monoclinic Ce2IrGe [P2_1/m, #11] | GGA-PBEsol | ⟨d_NN⟩ (Ce site, 7-fold coordination) 3.024 Å